YRuIn$_{5}$ (space group P4/mmm, tetragonal) was studied in DFT (PBEsol), where its density of states within about 0.2 eV of the Fermi energy equals 0.393 states/eV per atom.

C$_{2}$N$_{2}$Se$_{3}$ (space group Pnma, orthorhombic) (at a pressure of 2 GPa) was studied in HSE06+D3(BJ), where its calculated lowest direct band-gap energy E$_{dir}$ equals 2.831 eV.

InAl3N2As2 (space group R3m) was studied in r2SCAN meta-GGA, where its ΔE$_{f}$ equals -0.5 eV per atom.

Within PET-OMat-S (machine-learned potential), Zr$_{4}$IrPdP$_{2}$ (space group Pm, monoclinic) is found to have a lowest q = 0 optical phonon frequency ν$_{opt}$ (minus sign if imaginary) of 87.64 cm⁻¹.

rhombohedral BiFeO$_{3}$ (space group R3c, rhombohedral) (sheared by +4.5% between the [1$\bar{1}$00] and [0001] axes) was studied in r2SCAN meta-GGA, where its largest atomic spin magnetic moment equals 3.953 μB, its energy difference ΔE with respect to the unstrained lattice equals 2.807 meV atom⁻¹ and its shear stress component equals 1.541 GPa. When unstrained BiFeO3 (R3c) is measured, the ordered moment is 3.75 μB (for Fe).

Within DFT (PBEsol), B2 NiMn (space group Pm$\bar{3}$m, cubic) is found to have a unit-cell edge length a of 2.869 angstrom, a calculated density of 7.986 g/cm³, a ⟨d$_{NN}$⟩ of 2.485 angstrom, a minimum first-shell coordination distance d$_{min}$ of Mn of 2.485 angstrom and a longest Mn–neighbour distance in the first coordination sphere of 2.485 angstrom. In the lab, it shows a = 2.97 Å (β, cubic, powder, precipitate isolated from aged Fe-Ni-Mn martensite, X-ray diffraction).

SrVF$_{6}$ (space group R$\bar{3}$m, rhombohedral) was studied in DFT-LDA, where its total magnetic moment per atom equals 0.1 μB/atom.

Within HSE06 hybrid DFT, Ir$_{7}$Ga$_{3}$ (space group C2/m, monoclinic) (same cell size and shape as Co$_{7}$Ga$_{3}$) (remark: doubtful: a control may not isolate what it is meant to, or may not be quite as described) is found to have a density of states within about 0.2 eV of the Fermi energy of 0.305 states/eV per atom.

Within PET-MAD-S 1.6 (machine-learned potential), MgSnCl6 (space group P312) is found to have a V/N of 23 Å3/atom.

Nb$_{2}$MoWSe$_{10}$ (space group P$\bar{4}$m2, tetragonal) was studied in HSE06 hybrid DFT (remark: doubtful: it includes the strain energy of another functional's geometry), where its ΔE$_{f}$ equals -0.2 eV per atom.

Within PET-OMat-S (machine-learned potential), ZrTiB2 (space group P21/c) is found to have a ΔE$_{f}$ of -0.7 eV per atom.

Within r2SCAN+rVV10, PbSnSeTe (space group P63mc) is found to have a calculated density of 5.822 g/cm³, a ⟨d$_{NN}$⟩ of 2.858 angstrom, a unit-cell edge length a of 4.088 angstrom, a lattice constant c of 20.99 angstrom and a mean distance between the lead site and the 3 closest atoms of 2.812 angstrom.

LaRe$_{2}$B$_{2}$ (space group I4/mmm, tetragonal) was studied in SCAN (remark: doubtful: it includes the strain energy of another functional's geometry), where its ΔE$_{f}$ equals -0.2 eV per atom.

Within r2SCAN+rVV10, Si$_{2}$H$_{2}$Cl$_{4}$ (space group P2$_{1}$/c, monoclinic) (at a pressure of 6 GPa) is found to have a unit-cell edge length a of 6.614 angstrom, a lattice parameter b of 5.759 angstrom, a lattice constant c of 7.498 angstrom, a calculated density of 2.419 g/cm³, a ⟨d$_{NN}$⟩ of 1.747 angstrom and a minimum first-shell coordination distance d$_{min}$ of Cl of 2.033 angstrom.

Nb3PtO8 (space group Cm) was studied in DFT (PBEsol) (remark: without LO-TO splitting), where its highest optical phonon frequency at Γ equals 942 cm⁻¹.

Within r2SCAN meta-GGA, Ga6AlN3As4 (space group R3m) is found to have a density of states within about 0.4 eV of the Fermi energy of 0.074 states/eV per atom.